Computed values

crystal  space group  system  theory  result
Cd₅HgS₅Se  No. 156  -  HSE06@PBE  computed band-gap energy 1.35 eV
Ta2Nb2AsP3  Cm  +2.4% biaxial strain in the (010) plane  PBEsol  density of states within about 0.2 eV of the Fermi energy 0.145 states/eV per atom; strain-induced change in total energy 17.48 meV/atom; mean in-plane stress (negative in compression) 7.419 GPa